- nickel hafnium telluride (NiHfTe) (No. 63): r²SCAN+rVV10 mean interband ε2 from 800 to 2500 nm 7.9
- Fe2CoSi (P4mm): DFT-r2SCAN mean interband ε2 from 800 to 2500 nm 32